DFT results

We ran LDA on tantalum rhenium molybdenum sulfide (Ta₂ReMoS₈) (Cm) (remark: doubtful: it includes the strain energy of another functional's geometry) and found that its mixing energy relative to TaMoS₄ and TaReS₄ in the Pm structure is -10.65 meV per atom.